Relaxed structures from a DFT study of Ni on In's site at the In core of the perfect 60° dislocation in InP (F-43m)

They can include metastable forms and reference structures, such as a clean host or a free molecule. Learned potentials proposed many of the starting structures, and made any amorphous part.

The defect in the dipole's cell (In287NiP288, charge +1, net moment 2 μB), relaxed in r2SCAN:
576
Lattice="19.6787 -20.5315 -0.9592 23.5939 20.5315 0.4259 0 0 16.707" pbc="T T T"
P 25.866 -0.451 -0.3
P 23.95 -3.838 -0.058
In 19.06 -2.97 -0.065
P 16.713 -3.872 0.038
In 26.365 -2.985 -0.049
P 21.718 -7.251 0.126
P 29.08 -7.2 0.137
In 24.125 -6.401 0.093
P 31.539 -3.609 0.082
P 21.497 -17.538 0.212
In 23.956 -16.662 0.204
P 24.128 -14.096 0.225
In 26.574 -13.264 0.232
P 26.636 -10.678 0.194
In 21.776 -9.814 0.202
In 29.069 -9.81 0.222
In 16.913 -6.415 0.208
In 31.506 -6.251 0.187
P 11.432 -0.64 0.222
In 16.767 -16.682 0.286
P 16.935 -14.13 0.343
In 19.331 -13.241 0.267
P 19.377 -10.684 0.264
In 14.632 -9.848 0.399
P 14.558 -7.317 0.409
In 34.111 -2.884 0.405
P 12.252 -10.704 0.539
In 12.058 -3.093 0.456
In 9.822 -6.625 0.645
P 42.099 -0.465 0.589
In 37.294 0.485 0.688
P 7.409 -7.339 0.766
P 9.801 -4.133 0.807
P 34.67 -0.334 0.802
P 37.946 2.974 0.798
In 5.343 -2.939 0.933
In 35.877 7.315 0.895
In 33.534 4.064 0.972
P 33.472 6.568 1.02
P 6.036 -0.453 1.134
In 1.289 0.462 1.103
P 31.177 3.179 1.077
In 31.019 10.674 1.109
In 8.566 0.388 1.152
P 9.211 2.897 1.193
In 28.676 7.335 1.186
P 28.625 9.862 1.21
In 11.794 3.619 1.299
P 11.772 6.259 1.264
P 26.323 6.416 1.305
In 14.19 7.215 1.327
P 14.207 9.828 1.259
P 21.485 9.815 1.341
In 16.641 10.685 1.326
In 23.884 10.69 1.308
P 23.947 13.247 1.344
P 16.717 13.271 1.327
In 26.34 14.146 1.298
In 26.48 3.871 1.359
P 19.12 6.396 1.385
In 21.526 7.254 1.371
In 19.166 14.099 1.365
P 19.385 16.661 1.432
P 26.534 16.697 1.393
In 21.843 17.543 1.437
P 14.937 -0.542 1.506
P 16.868 2.963 1.454
P 24.135 2.957 1.475
In 19.278 3.832 1.479
In 17.285 0.416 1.644
P 22.198 -0.455 1.731
In 24.574 0.426 1.73
P 29.681 -0.343 1.759
In 31.956 0.857 1.761
P 20.289 -3.845 2.042
In 22.675 -2.985 2.004
P 27.704 -3.778 2.072
In 15.507 -3.006 2.113
In 30.15 -2.886 2.133
P 25.384 -7.233 2.192
In 20.491 -6.399 2.207
In 27.808 -6.364 2.21
In 20.331 -16.661 2.303
P 20.514 -14.102 2.346
In 22.931 -13.23 2.312
P 22.991 -10.663 2.29
P 30.275 -10.726 2.321
In 25.414 -9.811 2.274
P 18.11 -7.277 2.296
P 32.726 -7.163 2.302
P 17.909 -17.577 2.351
In 15.779 -13.261 2.443
In 18.182 -9.829 2.355
In 35.189 -6.357 2.446
P 15.801 -10.716 2.474
In 13.362 -6.486 2.508
P 13.227 -3.962 2.514
P 35.356 -3.77 2.487
In 11.051 -9.912 2.644
In 37.877 -2.986 2.556
P 11.015 -7.402 2.715
P 38.476 -0.472 2.705
In 40.946 0.431 2.673
Ni 34.298 0.724 2.694
In 6.281 -6.449 2.873
In 8.766 -3.176 2.923
In 36.83 3.877 2.903
P 6.368 -3.912 2.998
P 34.467 2.922 3.032
P 36.98 6.413 2.974
In 32.268 7.364 3.117
P 2.428 -0.43 3.186
In 4.902 0.459 3.217
P 5.466 2.988 3.248
In 29.972 3.993 3.185
P 29.889 6.514 3.247
P 32.223 9.877 3.181
P 9.525 -0.733 3.277
In 7.978 3.791 3.278
P 8.1 6.376 3.284
In 10.564 7.188 3.339
In 13.003 10.747 3.332
In 27.448 10.718 3.307
P 13.142 2.847 3.405
P 27.683 2.997 3.446
P 15.454 6.375 3.43
In 25.123 7.274 3.396
P 17.859 9.819 3.418
P 25.07 9.825 3.388
In 20.282 10.67 3.43
P 20.358 13.235 3.449
P 27.479 13.257 3.371
In 22.775 14.111 3.44
In 13.563 0.27 3.469
In 15.562 3.791 3.51
In 22.914 3.841 3.545
P 22.742 6.395 3.461
In 17.878 7.243 3.464
P 22.998 16.668 3.516
In 25.417 17.585 3.492
P 20.53 2.97 3.584
In 28.233 0.504 3.741
P 18.559 -0.452 3.772
P 25.876 -0.448 3.821
In 20.938 0.428 3.781
P 23.949 -3.835 4.117
In 19.062 -2.971 4.112
In 26.363 -2.979 4.124
P 16.718 -3.876 4.218
P 21.718 -7.249 4.3
P 29.092 -7.188 4.314
In 24.125 -6.399 4.268
P 31.579 -3.574 4.267
P 21.496 -17.537 4.383
In 16.776 -16.682 4.441
In 23.954 -16.657 4.374
P 24.129 -14.091 4.399
In 26.575 -13.257 4.404
In 19.336 -13.239 4.439
P 19.378 -10.681 4.438
P 26.641 -10.671 4.368
In 21.777 -9.812 4.376
In 29.075 -9.801 4.394
In 16.911 -6.418 4.384
In 31.519 -6.221 4.367
P 11.416 -0.636 4.419
P 16.942 -14.13 4.516
In 34.172 -2.744 4.531
In 14.624 -9.856 4.572
P 14.557 -7.325 4.578
In 12.061 -3.088 4.622
P 12.244 -10.714 4.715
P 42.094 -0.464 4.746
P 34.753 -0.183 4.654
In 9.822 -6.62 4.82
In 37.313 0.462 4.771
P 7.409 -7.338 4.942
P 9.802 -4.129 4.98
P 37.969 2.955 4.95
In 5.345 -2.94 5.104
In 33.468 4.022 5.1
In 35.85 7.301 5.074
P 33.446 6.537 5.179
P 6.029 -0.452 5.315
In 8.561 0.384 5.337
In 1.278 0.465 5.268
P 31.11 3.155 5.279
In 28.674 7.337 5.34
In 31.018 10.676 5.284
P 9.208 2.895 5.374
P 11.773 6.255 5.44
P 14.207 9.829 5.435
P 28.623 9.864 5.38
In 11.791 3.612 5.465
In 26.473 3.866 5.527
P 26.324 6.412 5.477
In 14.189 7.214 5.5
In 21.525 7.251 5.547
P 21.486 9.813 5.517
In 16.64 10.688 5.498
In 23.885 10.689 5.482
P 23.947 13.246 5.521
P 16.717 13.276 5.491
In 19.166 14.102 5.537
In 26.34 14.146 5.472
P 16.864 2.959 5.628
P 24.127 2.956 5.642
P 19.119 6.393 5.56
P 19.38 16.664 5.599
P 26.535 16.697 5.568
In 21.837 17.544 5.607
P 14.924 -0.549 5.678
In 19.275 3.829 5.652
In 17.273 0.41 5.815
P 22.201 -0.455 5.895
P 29.352 -0.427 5.916
In 24.579 0.425 5.865
P 20.291 -3.843 6.22
P 27.686 -3.808 6.247
In 22.676 -2.985 6.18
In 15.508 -3.005 6.289
In 30.128 -2.903 6.292
In 31.435 0.861 6.323
In 25.41 -9.82 6.449
P 25.375 -7.245 6.368
In 20.495 -6.396 6.383
In 27.798 -6.384 6.385
P 17.913 -17.572 6.518
In 20.333 -16.661 6.475
P 20.514 -14.103 6.52
In 22.931 -13.232 6.487
P 22.988 -10.667 6.466
P 30.277 -10.722 6.495
In 18.192 -9.817 6.532
P 18.114 -7.267 6.473
P 32.731 -7.155 6.477
In 15.806 -13.236 6.616
P 15.813 -10.698 6.647
In 35.191 -6.337 6.6
P 35.365 -3.742 6.622
In 13.364 -6.498 6.677
P 13.232 -3.976 6.678
In 37.888 -2.975 6.732
In 11.048 -9.917 6.818
P 38.492 -0.462 6.83
In 40.959 0.436 6.832
P 11.015 -7.407 6.887
In 6.28 -6.45 7.048
In 34.098 0.705 6.993
In 8.768 -3.181 7.096
In 36.95 3.928 7.059
P 37.014 6.454 7.146
P 6.368 -3.912 7.173
P 34.56 3.185 7.205
In 29.919 4.051 7.344
In 32.263 7.355 7.279
P 2.407 -0.428 7.356
In 4.87 0.468 7.377
P 5.46 2.992 7.421
In 7.971 3.801 7.447
P 29.868 6.556 7.428
P 32.221 9.871 7.353
P 9.543 -0.741 7.475
P 8.098 6.383 7.458
In 10.564 7.19 7.511
In 27.446 10.718 7.48
In 13.005 10.752 7.506
P 27.477 13.258 7.547
P 13.142 2.849 7.582
P 27.652 3.003 7.633
P 15.455 6.374 7.605
P 22.742 6.393 7.637
In 17.88 7.242 7.639
In 25.123 7.274 7.568
P 17.859 9.819 7.591
P 25.069 9.825 7.564
In 20.282 10.67 7.606
P 20.355 13.236 7.624
In 22.772 14.112 7.615
In 13.582 0.281 7.654
In 15.566 3.791 7.686
In 22.912 3.838 7.719
P 22.989 16.67 7.689
In 25.408 17.585 7.662
P 20.528 2.968 7.758
P 18.56 -0.453 7.941
In 28.076 0.489 7.943
P 25.762 -0.479 8.014
In 20.941 0.427 7.95
P 23.938 -3.85 8.293
In 19.062 -2.971 8.289
In 26.351 -2.995 8.297
In 24.12 -6.41 8.445
P 16.714 -3.87 8.4
P 31.577 -3.573 8.443
P 26.64 -10.673 8.545
P 21.713 -7.255 8.478
P 29.09 -7.194 8.49
In 31.516 -6.227 8.543
P 21.497 -17.535 8.559
In 16.806 -16.68 8.624
In 23.954 -16.657 8.551
P 24.129 -14.091 8.576
In 26.574 -13.258 8.582
In 19.343 -13.239 8.616
P 19.379 -10.683 8.615
In 21.778 -9.816 8.554
In 29.075 -9.805 8.57
In 16.913 -6.413 8.562
P 11.439 -0.668 8.589
P 16.95 -14.127 8.692
In 14.629 -9.861 8.747
P 14.562 -7.331 8.748
In 34.201 -2.889 8.741
In 12.072 -3.122 8.785
P 12.247 -10.711 8.89
P 42.097 -0.457 8.921
In 9.823 -6.635 8.995
P 35.018 -0.422 9.034
In 37.476 0.437 8.972
P 7.408 -7.343 9.117
P 9.805 -4.142 9.15
P 38.005 2.957 9.128
In 35.859 7.304 9.248
In 5.328 -2.942 9.269
In 33.447 4.075 9.31
P 31.087 3.199 9.428
P 33.442 6.579 9.364
P 5.98 -0.444 9.479
In 8.479 0.402 9.471
In 1.282 0.467 9.451
P 9.191 2.892 9.547
In 28.659 7.353 9.528
In 31.018 10.67 9.457
In 11.779 3.613 9.631
P 11.77 6.255 9.615
P 14.207 9.829 9.609
P 28.617 9.876 9.56
In 26.335 14.144 9.647
In 26.452 3.873 9.711
P 19.122 6.395 9.738
P 26.314 6.418 9.658
In 14.189 7.215 9.674
In 21.53 7.251 9.725
P 21.485 9.814 9.695
In 16.64 10.693 9.667
In 23.885 10.689 9.66
P 23.941 13.248 9.698
P 16.712 13.283 9.655
In 19.163 14.104 9.712
P 26.519 16.697 9.743
P 16.87 2.96 9.807
P 24.112 2.956 9.826
In 19.284 3.829 9.832
P 19.383 16.668 9.776
In 21.842 17.55 9.786
P 14.931 -0.536 9.87
In 17.296 0.411 9.993
P 22.167 -0.466 10.083
P 29.32 -0.426 10.069
In 24.53 0.424 10.069
In 31.424 0.858 10.324
P 20.287 -3.849 10.397
P 27.681 -3.809 10.422
In 22.671 -2.992 10.356
P 25.374 -7.248 10.545
In 15.516 -2.997 10.477
In 30.12 -2.9 10.465
P 22.989 -10.667 10.644
In 25.411 -9.821 10.627
P 18.112 -7.273 10.649
In 20.492 -6.401 10.56
In 27.797 -6.386 10.561
P 17.932 -17.571 10.704
In 20.347 -16.658 10.658
P 20.519 -14.101 10.7
In 22.934 -13.232 10.666
P 30.274 -10.727 10.673
In 18.191 -9.822 10.707
P 32.727 -7.168 10.654
In 15.807 -13.238 10.791
P 15.81 -10.699 10.828
In 35.197 -6.389 10.796
P 13.245 -3.999 10.843
P 35.382 -3.812 10.841
In 13.373 -6.523 10.851
In 37.896 -2.993 10.918
In 11.05 -9.919 10.995
In 41.003 0.434 11.034
P 11.016 -7.409 11.067
P 38.559 -0.489 11.058
In 34.041 0.679 11.148
In 6.271 -6.469 11.222
In 36.95 3.921 11.225
P 6.331 -3.928 11.342
In 8.731 -3.24 11.255
P 37.014 6.447 11.319
P 34.561 3.156 11.365
P 2.404 -0.422 11.55
In 29.908 4.059 11.518
In 32.259 7.373 11.467
P 32.219 9.884 11.536
P 9.428 -0.759 11.59
In 4.874 0.473 11.575
P 5.455 2.995 11.604
In 7.967 3.797 11.629
P 8.095 6.379 11.637
P 29.866 6.564 11.605
In 10.559 7.188 11.687
P 25.066 9.823 11.744
In 13.001 10.743 11.683
In 27.444 10.713 11.666
P 27.468 13.252 11.725
P 13.14 2.905 11.773
P 27.648 3.005 11.808
P 15.459 6.389 11.782
P 22.743 6.392 11.819
In 17.886 7.253 11.814
In 25.123 7.272 11.756
P 17.858 9.83 11.766
In 20.282 10.678 11.783
P 20.352 13.245 11.803
In 22.771 14.119 11.794
In 25.411 17.589 11.847
In 13.689 0.401 11.867
P 20.533 2.969 11.944
In 15.59 3.814 11.866
In 22.917 3.838 11.911
P 22.988 16.678 11.874
P 18.565 -0.452 12.13
In 20.947 0.428 12.149
In 28.076 0.494 12.117
P 25.763 -0.478 12.193
P 11.457 -0.834 12.282
P 23.936 -3.851 12.47
In 19.07 -2.971 12.469
In 26.347 -2.996 12.474
In 24.119 -6.411 12.621
P 16.724 -3.877 12.573
P 31.568 -3.582 12.614
P 21.492 -17.535 12.749
In 23.95 -16.658 12.738
P 26.638 -10.675 12.724
In 21.777 -9.817 12.731
In 29.073 -9.809 12.749
P 21.713 -7.257 12.655
P 29.087 -7.198 12.666
In 16.915 -6.421 12.739
In 31.513 -6.236 12.718
In 16.805 -16.68 12.801
P 24.127 -14.093 12.757
In 26.573 -13.26 12.763
In 19.342 -13.24 12.794
P 19.378 -10.683 12.792
P 16.949 -14.127 12.869
In 14.629 -9.856 12.929
P 14.559 -7.324 12.939
In 34.187 -2.911 12.924
In 12.04 -3.239 12.957
P 12.248 -10.712 13.067
P 42.082 -0.455 13.145
In 37.459 0.439 13.146
In 9.814 -6.652 13.175
P 34.998 -0.437 13.187
P 7.398 -7.349 13.297
P 9.753 -4.156 13.332
P 38.003 2.956 13.298
In 35.862 7.304 13.422
In 5.348 -2.941 13.459
In 33.46 4.063 13.473
P 33.448 6.568 13.536
P 31.095 3.199 13.581
In 31.015 10.665 13.645
P 6.041 -0.444 13.653
In 8.56 0.396 13.713
In 1.272 0.467 13.651
P 9.212 2.898 13.72
In 28.67 7.339 13.72
P 28.618 9.864 13.744
In 11.794 3.648 13.849
P 11.77 6.274 13.797
P 26.323 6.412 13.843
P 14.208 9.829 13.787
In 23.884 10.693 13.837
In 26.339 14.148 13.828
In 26.478 3.866 13.907
P 19.119 6.398 13.914
In 14.194 7.219 13.858
In 21.527 7.254 13.903
P 21.485 9.817 13.87
In 16.644 10.684 13.856
P 16.716 13.27 13.857
P 23.945 13.251 13.873
In 19.163 14.104 13.9
P 26.535 16.701 13.922
P 14.915 -0.536 14.038
P 16.87 2.963 13.987
P 24.133 2.955 14.015
In 19.282 3.833 14.011
P 19.376 16.67 13.976
In 21.836 17.551 13.974
P 29.314 -0.441 14.239
In 17.283 0.414 14.168
P 22.207 -0.454 14.276
In 24.586 0.427 14.278
In 22.678 -2.986 14.537
In 31.41 0.851 14.453
P 20.293 -3.844 14.577
P 27.675 -3.815 14.597
In 15.504 -3.014 14.632
In 30.115 -2.914 14.639
P 25.371 -7.25 14.722
In 20.496 -6.398 14.738
In 27.793 -6.391 14.737
In 20.325 -16.663 14.843
In 22.927 -13.236 14.846
P 22.985 -10.67 14.822
In 25.407 -9.824 14.805
P 18.115 -7.271 14.828
P 32.726 -7.17 14.83
P 17.9 -17.573 14.896
P 20.51 -14.104 14.88
P 30.273 -10.723 14.853
In 18.192 -9.821 14.885
In 15.805 -13.238 14.967
P 15.812 -10.699 15.006
In 13.366 -6.495 15.04
In 35.191 -6.375 14.986
P 13.223 -3.965 15.048
P 35.355 -3.789 15.046
In 37.871 -2.981 15.109
In 11.053 -9.916 15.173
P 11.016 -7.406 15.245
In 40.929 0.436 15.242
P 38.438 -0.457 15.297
In 34.022 0.669 15.278
In 6.279 -6.452 15.405
In 36.949 3.919 15.395
P 6.361 -3.913 15.53
In 8.76 -3.186 15.463
P 34.564 3.141 15.534
P 37.013 6.446 15.494
P 2.434 -0.43 15.719
In 29.963 4.027 15.711
In 32.277 7.356 15.651
P 32.226 9.872 15.716
P 9.533 -0.744 15.799
In 4.908 0.463 15.751
P 5.467 2.991 15.779
In 7.978 3.796 15.811
P 8.098 6.378 15.814
P 29.888 6.537 15.793
In 27.446 10.717 15.844
P 13.147 2.856 15.944
In 10.56 7.194 15.875
In 25.122 7.277 15.931
P 17.86 9.82 15.95
P 25.068 9.827 15.919
In 13.003 10.742 15.861
P 27.476 13.257 15.903
In 13.595 0.286 16.033
P 27.694 2.99 15.998
In 15.569 3.797 16.045
P 15.456 6.378 15.961
P 22.742 6.395 15.994
In 17.881 7.245 15.995
In 20.282 10.671 15.961
P 20.358 13.237 15.981
In 22.775 14.113 15.971
P 22.997 16.671 16.048
In 25.418 17.586 16.023
P 20.532 2.971 16.119
In 22.916 3.84 16.086
P 18.556 -0.45 16.301
In 20.939 0.429 16.317
In 28.217 0.493 16.37
